First-principles data

Q: What does RPBE give for Al-substituting Cl at the [001] symmetric tilt Σ5 (210) grain boundary in CsCl-type RuAl (1 solute atom per 1.19 nm²) (remark: not checked against measurements)?
A: The E_seg at the most stable segregation site, relative to a substitutional site in bulk RuAl (negative if bound) is -1.20 eV.

Task: estimate the DFT-r2SCAN result for Ru substituting for Al at the metastable form of the coincidence interface of RuAl(110) with O-terminated α-quartz SiO2(0001) (interface area per antisite atom 1.26 nm², commensurate at 10:6 surface cells, 0° twist, SiO2 strains 1.1% / -1%) (remark: not checked against measurements; an idealized interface, with no sites tried inside the SiO2; the partner has distorted; the clean interface may be only metastable; the host has moments that may be an artifact; the interface was relaxed in a higher electronic state).
Answer: E_seg at the most stable segregation site, relative to a substitutional site in bulk RuAl (negative if bound) -0.33 eV